Crystal, Space group, Case, Functional, Remark, Result, experiment
Ir4Cu3O12, Im-3, "Rh substituting for Ir, 1 in 8", optB88-vdW, doubtful, cell spin magnetic moment 0.054 μ_B, -
Mg8ScPt6, R-3, "(10-11) surface, 12.3 Å film", r²SCAN+SOC, -, N(E) within ~0.2 eV of EF 0.389 states/eV per atom, -
Ba4SrAu, P21/m, "Pd substituting for Au, 1 in 4", PBEsol, -, substitutional energy 0.31 eV, -
α-cristobalite SiO2, -, "(001) surface plane, d_slab = 5.3 Å", r²SCAN+rVV10, -, electron affinity (EA) 4.10 eV, "SiO2 (amorphous): electron affinity = 0.9 eV (300 K, approximate)"
PdCo3SiGe3, Cm, -, HSE06, -, N(E) within ~0.4 eV of EF 0.289 states/eV per atom, -
Ni2V3, I4/mmm, "(110) surface plane, d_slab = 5.3 Å", PBEsol, -, WF 4.38 eV, -
AlNiLaMg, -, "(110)-oriented slab, ca. 8 Å thick, in the ordered crystal's own setting", WC, -, N(E) within ~0.2 eV of EF 0.700 states/eV per atom, -
CdNa2SiSe4, I-42m, -, PBEsol, without LO-TO splitting, highest optical phonon frequency at Γ 395 cm-1, -
V5Al2, C2/m, "(100) surface, 13.7 Å film", PBEsol, -, surface energy σ 2.59 J/m^2, -
GaTi4C2S, P-6m2, "(11-20) surface plane, d_slab = 7.8 Å", PBEsol, -, surface energy σ 2.54 J/m^2, -
CoVAs, Pnma, "(001) surface plane, d_slab = 6.8 Å", PBEsol, -, net magnetic moment μ 0.21 μB per atom, -
CoCaSb2, -, "(101)-oriented slab, ca. 8 Å thick, in the ordered crystal's own setting", PBEsol, -, WF 4.22 eV, -